Calculated properties

At the rev-vdW-DF2 level, an ordered monolayer of the phosphonic acid C8H19O3P (R-PO(OH)2 → RPO3* + H2, R = octyl) on clean nickel (111) surface (4.81 molecules per nm², 1 per cell) (remark: not checked against measurements; uncertain by about 0.2 μB) shows a m_spin(coated FM slab) − m_spin(uncoated FM slab) of 0.7 μB per molecule.

According to G0W0@ωB97X-D3(BJ)//ωB97X-D3(BJ), gaseous SbMe2(NHtBu) (name: (tert-butylamido)dimethylantimony) (remark: not checked against measurements) has a binding energy of occupied level 8 counted down from the HOMO, degenerate levels counted once of 13.8 eV, a binding energy of occupied level 9 counted down from the HOMO, degenerate levels counted once of 14.2 eV, a binding energy of occupied level 10 counted down from the HOMO, degenerate levels counted once of 15.0 eV, a binding energy of occupied level 11 counted down from the HOMO, degenerate levels counted once of 15.8 eV, a binding energy of occupied level 12 counted down from the HOMO, degenerate levels counted once of 16.8 eV and a binding energy of occupied level 13 counted down from the HOMO, degenerate levels counted once of 18.2 eV.